Simulation summary

1. ordered HgS0.4Se0.2Te0.4 (C2/m), in the Sn5S2SeTe2 lattice: r²SCAN mean density of states in a window of roughly ±0.2 eV centred on EF 0.287 states/eV per atom
2. ordered In0.5Ga0.5BAs2 (Cm), at a pressure of 2.5 GPa: LDA (remark: doubtful: the gap is so narrow that the bands may be crossed or inverted) theoretical min. direct gap 0.178 eV
3. SnCd3Pb2Se6 (P3m1): PET-OMAD-S (machine-learned potential) modulus of rigidity (Hill average) 23.42 GPa, E_VRH 61.79 GPa, C11 84.71 GPa, C12 37.93 GPa, C13 46.06 GPa, C33 83.75 GPa
4. Hf4ScGaN2 (P-6m2): r²SCAN mean density of states in a window of roughly ±0.2 eV centred on EF 0.475 states/eV per atom